Simulation summary

α-cristobalite SiO2(101) with a single-silanol density of 4.9 nm⁻², band of the torsion of OH bonded to Si (one mode per cell) at the reacting site before the step O-Hf(OMe)3* + H2S → O-Hf(OMe)2(SH)* + MeOH (earlier: Hf(OMe)4 monomer binds at O-H and loses OMe as MeOH), 1.6 nm² cell by DFT (PBEsol) (remark: not checked against measurements; rough, from few k-points) -> total in-plane IR intensity per cell (both components added) 24 km/mol